Simulation summary

| compound | space group | method | volume per atom [Å3/atom] |
|---|---|---|---|
| Ge6S5Se | P-3m1 | PET-OMAD-S (machine-learned potential) | 19 |